First-principles data

Task: estimate the r2SCAN meta-GGA result for tetragonal Ba$_{2}$HfS$_{4}$ in I4/mmm.
Answer: electronic contribution to the dielectric constant from r2SCAN 6.15

Task: estimate the r2SCAN meta-GGA result for orthorhombic LiO$_{4}$PbTl in Imma.
Answer: bulk modulus 80 GPa

Task: estimate the r2SCAN+U result for orthorhombic AgCu$_{2}$O$_{6}$Sr$_{3}$ in Cmcm.
Answer: mass per unit volume 5.55 g/cc and signed distance to the hull of all other phases (positive above) 41 meV atom⁻¹

Task: estimate the r2SCAN+rVV10 result for rhombohedral RhRuTe$_{2}$TmZr in R3m (remark: 4f moments left out).
Answer: net spin moment 0.00 Bohr magnetons per atom